Computed values

PBEsol predicts that WSnS2Te2 (Imm2, no. 44) ((100) in-plane biaxial strain of +1%) has an electronic DOS in a window of about ±0.4 eV centered on the Fermi energy of 0.449 states/eV per atom, an energy difference ΔE with respect to the unstrained lattice of 0.565 meV/atom and a mean biaxial stress (tension positive) of 0.382 GPa.
PBEsol gives Pt4Ni4Ge3Si5 (Pm, no. 6) (uniaxially strained by +3.6% along [010]) an electronic DOS in a window of about ±0.4 eV centered on the Fermi energy of 0.285 states/eV per atom, an energy difference ΔE with respect to the unstrained lattice of 6.043 meV/atom and a stress along the uniaxial loading direction (positive for tension) of 4.038 GPa.
r2SCAN gives TiTa5C6 (P-3m1, no. 164) an electronic DOS in a window of about ±0.4 eV centered on the Fermi energy of 0.296 states/eV per atom.
optB86b-vdW gives tetragonal PbVO3 (ferromagnetic) an electronic DOS in a window of about ±0.4 eV centered on the Fermi energy of 0.365 states/eV per atom, a spin polarisation in the vicinity of the Fermi level of 93.42 % and a largest atomic spin magnetic moment of 0.948 μ_B.
PBE gives Ba4BiSb (I4mm, no. 107) an electronic DOS in a window of about ±0.4 eV centered on the Fermi energy of 0.616 states/eV per atom.
PBE gives TiWNb5Ru7 (Amm2, no. 38) an electronic DOS in a window of about ±0.4 eV centered on the Fermi energy of 0.934 states/eV per atom.
PBEsol predicts that Nb2CrMnP2 (Pmn21, no. 31) (applied [100]–[010] shear of +3%) has an electronic DOS in a window of about ±0.4 eV centered on the Fermi energy of 0.747 states/eV per atom, a spin polarisation in the vicinity of the Fermi level of -16.22 %, a largest atomic spin magnetic moment of 1.545 μ_B, an energy difference ΔE with respect to the unstrained lattice of 5.873 meV/atom and a τ of 4.782 GPa.
r2SCAN gives TiNbAlC (P63mc, no. 186) an electronic DOS in a window of about ±0.4 eV centered on the Fermi energy of 0.336 states/eV per atom and an energy per atom referenced to the P-3m1-ordered phase with 0% unlike pairs of -19.91 meV/atom.
r2SCAN+D3(BJ) predicts that Mo3ReS8 (Imm2, no. 44) ((010) in-plane biaxial strain of -1%) has an electronic DOS in a window of about ±0.4 eV centered on the Fermi energy of 0.237 states/eV per atom, an energy difference ΔE with respect to the unstrained lattice of 2.679 meV/atom and a mean biaxial stress (tension positive) of -2.335 GPa.
PBEsol gives Ti2Te3 (P-31c, no. 163) an electronic DOS in a window of about ±0.4 eV centered on the Fermi energy of 0.717 states/eV per atom.
r2SCAN predicts that Ni3B (Pnma) has an electronic DOS in a window of about ±0.4 eV centered on the Fermi energy of 0.852 states/eV per atom.
PBEsol gives MnPO4 (Cmcm, no. 63) ((001) in-plane biaxial strain of +1%) an electronic DOS in a window of about ±0.4 eV centered on the Fermi energy of 0.144 states/eV per atom, a spin polarisation in the vicinity of the Fermi level of 99.75 % and a largest atomic spin magnetic moment of 3.624 μ_B.
rVV10 predicts that TaSn4S10 (P-3m1) (-0.8% uniaxial strain along [1-100]) has an electronic DOS in a window of about ±0.4 eV centered on the Fermi energy of 0.172 states/eV per atom, an energy difference ΔE with respect to the unstrained lattice of 0.501 meV/atom and a stress along the uniaxial loading direction (positive for tension) of -0.898 GPa.
PBE predicts that HfZrTiN3 (C2/m) has an electronic DOS in a window of about ±0.4 eV centered on the Fermi energy of 0.321 states/eV per atom.
PBE+D3(BJ) predicts that Hf3V2Se10 (P-3m1) (-1.5% biaxial strain in the (0001) plane) (remark: doubtful) has an electronic DOS in a window of about ±0.4 eV centered on the Fermi energy of 0.403 states/eV per atom, a largest atomic spin magnetic moment of 1.213 μ_B and an energy difference ΔE with respect to the unstrained lattice of 4.011 meV/atom.
PBE+D3(BJ) gives Si3P4 (I-43d, no. 220) an electronic DOS in a window of about ±0.4 eV centered on the Fermi energy of 0.284 states/eV per atom.
LDA predicts that TiZr3SSe7 (P3m1, no. 156) has an electronic DOS in a window of about ±0.4 eV centered on the Fermi energy of 0.223 states/eV per atom.
LDA gives WMo2SnSe8 (P-6m2, no. 187) (lattice fixed to that of WMo2VSe8) an electronic DOS in a window of about ±0.4 eV centered on the Fermi energy of 0.187 states/eV per atom.
PBEsol predicts that WMoB4 (P-3m1) (+2.4% biaxial strain in the (0001) plane, other dimensions held) has an electronic DOS in a window of about ±0.4 eV centered on the Fermi energy of 0.290 states/eV per atom, an energy difference ΔE with respect to the unstrained lattice of 23.07 meV/atom and a mean biaxial stress (tension positive) of 16.21 GPa.
RPBE predicts that Mo3ReS4Se4 (P3m1) has an electronic DOS in a window of about ±0.4 eV centered on the Fermi energy of 0.261 states/eV per atom.
LDA gives TaMo (R-3m, no. 166) an electronic DOS in a window of about ±0.4 eV centered on the Fermi energy of 0.802 states/eV per atom.
AM05 predicts that CrNbS2O10 (P4, no. 75) (remark: doubtful) has an electronic DOS in a window of about ±0.4 eV centered on the Fermi energy of 0.283 states/eV per atom and a spin polarisation in the vicinity of the Fermi level of 49.51 %.
PBEsol predicts that InCuO (Aem2) (-0.5% uniaxial strain along [100]) has an electronic DOS in a window of about ±0.4 eV centered on the Fermi energy of 0.189 states/eV per atom and an energy difference ΔE with respect to the unstrained lattice of 0.063 meV/atom.
r2SCAN+rVV10 gives NbReS2Te2 (Pmn21) (+1.2% biaxial strain in the (001) plane) an electronic DOS in a window of about ±0.4 eV centered on the Fermi energy of 0.350 states/eV per atom.